{"formula": "Mo(110)/1L SnO contact", "xc": "r²SCAN+rVV10 with HSE06 band edges", "remark": "this method failed a lab check: a barrier's change between two contacts, against spectra", "n-type SBH [eV]": 1.776, "p-type SBH [eV]": 2.213}
{"formula": "N-terminated diamond(001) covered by ScSi", "xc": "r²SCAN with HSE06 band edges", "remark": "this method failed its lab check", "n-type SBH [eV]": 3.19, "p-type SBH [eV]": 2.10}
{"formula": "PtCoO2 on Si(001)", "xc": "r²SCAN with HSE06 band edges", "remark": "this method failed its lab check", "n-type SBH [eV]": 0.66, "p-type SBH [eV]": 0.46}
{"formula": "Si(111) covered by ZrPt3", "xc": "r²SCAN with HSE06 band edges", "remark": "this method failed its lab check", "n-type SBH [eV]": 0.61, "p-type SBH [eV]": 0.51}